DFT results

With r2SCAN+rVV10, we obtain for Nb2Se (001)/SiO2 (100) (P4_12_12) a shortest interfacial contact distance of 2.04 angstrom.